Computed values

We ran r²SCAN+D3(BJ) on the (010) surface of K2PdF3Br [Amm2] (19.8 Å film) and found that its EA is 3.91 eV.
When the (10-10) face of tellurium(VI) oxide [No. 167] (7.2 Å thick film) is calculated with GGA-PBEsol, the EA is 7.41 eV.
We ran HSE06 on the (100) face of SnGeO4 [No. 47] (7.6 Å thick film) and found that its EA is 5.52 eV.
We ran r²SCAN on the (010) face of Cd2SeTe [No. 31] (8.9 Å thick film) and found that its EA is 4.02 eV.
We ran GGA-PBEsol on the (100) face of AlMg2NaSe4 [No. 121] (9.4 Å thick film) and found that its EA is 4.06 eV.
We ran TASK on the (010) face of Al2Ga2NP3 [No. 8] (3.7 Å thick film) and found that its EA is 2.86 eV.
When the (11-20) face of Ga4BP5 [No. 160] (3.7 Å thick film) is calculated with rMS-RPBEl, the EA is 3.61 eV.
When the (010) surface of Pb4S3Se [P21/m] (4.2 Å film) is calculated with r²SCAN, the EA is 2.98 eV.
When the (101) face of yttrium titanium oxysulfide [No. 139] (3.7 Å thick film) is calculated with r²SCAN, the EA is 4.27 eV.
We ran HSE12 on the (010) surface of FeCr2Se4 [C2/m] (9.0 Å film) and found that its EA is 4.86 eV.
When the (100) face of Sn4PbSe5 [No. 12] (18.3 Å thick film) is calculated with HSE06 (remark: doubtful: the cells may differ in a second way, such as a distortion that only some of them made, so their differences needn't come from the stated change), the EA is 4.35 eV.
When an isolated sheet of GaIn7Se8 [No. 160] (layer count 2) is calculated with rVV10 (remark: doubtful), the EA is 5.03 eV.
When the (100) surface of K2PtSb2 [Cmcm] (6.9 Å film) is calculated with GGA-PBEsol, the EA is 1.93 eV.
We ran HLE17 on the (100) face of Si2GeSn [No. 40] (6.0 Å film with H-terminated surfaces) and found that its EA is 4.34 eV.
We ran GGA-PBEsol on a neutral Pt vacancy (next to 2 S and 4 Se) in a sheet of Pt2SSe3 (24-atom cell) and found that its EA is 4.97 eV.
We ran HSE06 on the (101) face of Al2BaTe4 [No. 125] (13.1 Å thick film) and found that its EA is 3.38 eV.
When the (001) face of ScSe2 [No. 12] (20.9 Å thick film) is calculated with r²SCAN+rVV10, the EA is 4.51 eV.
When the (110) face of Sn2BaTe3 [No. 26] (8.2 Å thick film) is calculated with HSE06, the EA is 3.15 eV.
We ran GGA-PBEsol on the (100) face of YbCs2Cl4 [No. 139] (5.3 Å thick film) and found that its EA is 1.34 eV.
When a sheet of ZrTiS4 [P2/m] (1 layer) is calculated with HSE06+D3, the EA is 5.45 eV.
We ran HSE06 on the (110) face of ZnSr2PAs [No. 36] (8.2 Å thick film) and found that its EA is 1.73 eV.
We ran rVV10 on an isolated sheet of AlCrSe3 [No. 36] (layer count 2) and found that its EA is 5.07 eV.
We ran r²SCAN+rVV10 on the (010) face of MgSrH4 [No. 36] (13.3 Å thick film) and found that its EA is 1.89 eV.
When the (100) face of Tl2PdBr2Cl4 [No. 139] (10.4 Å thick film) is calculated with GGA-PBEsol, the EA is 6.11 eV.